First-principles data

HISS gives a (001)-oriented Ba₂CuP₂O₈ surface [C2/m, #12] (13.2 Å thick) (remark: not the ground state) a theoretical band gap of 4.7 eV. HSE06 gives AuSnBi [P3m1] a theoretical band gap of 0.0 eV.